TiSi2 (Cmcm), S migration by the interstitial mechanism, on the way S takes a site of Si and pushes that atom out, at the highest saddle for diffusion within the (010) plane, S next to 3 Si and 1 Ti, host Si displaced off the lattice sites by r2SCAN → shortest sulfur-silicon distance 2.06 angstrom, shortest sulfur-titanium distance 2.21 angstrom, distance from S to the nearest ideal Si lattice site (vacant) 1.32 angstrom, sulfur hopping distance 2.57 angstrom